Within LDA, W substituting for Ti in Ti6Al2O (Fm-3m) (1 in 24) (remark: doubtful: it includes the strain energy of another functional's geometry) is found to have an energy of substitution of 0.92 eV.

Cr incorporated on the Al sublattice in Al₂Ti₅C₃ (No. 166) (1 in 8) was studied in r2SCAN+rVV10, where its energy of substitution equals 1.90 eV.

Within PET-OMat-S (machine-learned potential), Mn incorporated on the Ni sublattice (next to 8 Al, 5 Ni and 1 Ru) in Al₆Ni₃Co₂Ru (No. 25) (1 in 6) is found to have an energy of substitution of 0.97 eV.

Sn incorporated on the Al sublattice in AlCu₄Zr (No. 216) (1 in 4) was studied in PBEsol, where its energy of substitution equals 0.59 eV.

F incorporated on the O sublattice (next to 1 Ca and 2 Sn) in SnCaK₂O₄ (No. 10) (1 in 16) was studied in r²SCAN, where its energy of substitution equals -0.02 eV.

S incorporated on the Sb sublattice in U₂SbN₂ (No. 164) (1 in 6) was studied in LDA (remark: doubtful: it includes the strain energy of another functional's geometry), where its energy of substitution equals -2.00 eV.

Within r2SCAN+SOC, Pb incorporated on the Sn sublattice in HgSnS₂ (No. 164) (1 in 9) (remark: doubtful: it includes the strain energy of another functional's geometry) is found to have an energy of substitution of 1.41 eV.

Ni incorporated on the Ir sublattice in Co₃Ir₂ (No. 139) (1 in 10) was studied in HSE06 (remark: doubtful: it includes the strain energy of another functional's geometry), where its energy of substitution equals -0.47 eV.

Sr substituting for Ba (9-fold site) in BaGe2 (Pnma) (1 in 16) was studied in PBEsol, where its energy of substitution equals 0.12 eV.

Au substituting for Cd (site 2 of 3) in ScCd3InO6 (R3m) (1 in 12) was studied in PBEsol (remark: doubtful: the cell isn't fully relaxed), where its energy of substitution equals 3.38 eV.

Sn substituting for Ga in CuHg2GaSe4 (I-4) (1 in 5) was studied in PBEsol, where its energy of substitution equals 1.13 eV.

Si incorporated on the Al sublattice (site 2 of 3) in Al₃Ga₅AsSb₇ (No. 25) (1 in 6) was studied in PET-MAD-S 1.6+D3(BJ) (machine-learned potential), where its energy of substitution equals 0.83 eV.

Within SevenNet-0 (machine-learned potential), Ga incorporated on the Al sublattice in Al₂Ir₃Mn (No. 164) (1 in 12) is found to have an energy of substitution of 0.98 eV.

Ta substituting for Ti (14-fold site) in Ti3Ru (P4/mmm) (1 in 24) was studied in PET-MAD-S 1.6 (machine-learned potential), where its energy of substitution equals -0.01 eV.

Within SCAN, As substituting for Sb in Ti2FePtSb2 (Fdd2) (1 in 8) (remark: doubtful: it includes the strain energy of another functional's geometry) is found to have an energy of substitution of -0.08 eV.

Within PET-MAD-S 1.6 (machine-learned potential), Sn incorporated on the Al sublattice (site 2 of 4) in Al₈WHf₃ (No. 160) (1 in 32) is found to have an energy of substitution of 1.61 eV.

Sn substituting for Al in LuAlB2O6 (R-3) (1 in 4) was studied in r2SCAN+D3(BJ) (remark: doubtful: it includes the strain energy of another functional's geometry), where its energy of substitution equals 6.62 eV.

Zr incorporated on the vanadium sublattice in palmierite-type barium orthovanadate (1 in 4) was studied in HSE06 (remark: doubtful: it includes the strain energy of another functional's geometry), where its energy of substitution equals 2.47 eV.

Within PET-OMat-S (machine-learned potential), Na incorporated on the Li sublattice (site 1 of 2) in ZnLi₂GeSe₄ (No. 7) (1 in 8) is found to have an energy of substitution of 0.32 eV.

Within r²SCAN, W substituting for Pt in PtIn2 (Fm-3m) (1 in 8) is found to have an energy of substitution of 4.65 eV.

Within r2SCAN+SOC, La substituting for Y in CaYPd5Si2 (P4/mmm) (1 in 4) (remark: doubtful: it includes the strain energy of another functional's geometry) is found to have an energy of substitution of 0.22 eV.

P incorporated on the Se sublattice (site 5 of 8) in Sn₄ZrS₂Se₈ (No. 156) (1 in 24) was studied in r2SCAN+D3(BJ)-ATM (remark: doubtful: it includes the strain energy of another functional's geometry), where its energy of substitution equals 2.08 eV.

Sc substituting for Nb in A15 Nb3Al (Pm-3n) (1 in 24) was studied in PBEsol, where its energy of substitution equals 0.17 eV.

Within rev-vdW-DF2, Cd substituting for Zn in Cu2ZnSnS4 (Pmn21) (1 in 4) (remark: doubtful: it includes the strain energy of another functional's geometry) is found to have an energy of substitution of 0.42 eV.